Calculated properties

| compound | symmetry | measured | theory | remark | hole effective mass mh* harmonically averaged over directions [m0] |
|---|---|---|---|---|---|
| rock-salt ZnO | Fm-3m | ZnO (wurtzite, P63mc): hole mass 0.58 m_e | mBJ | doubtful | 0.943 |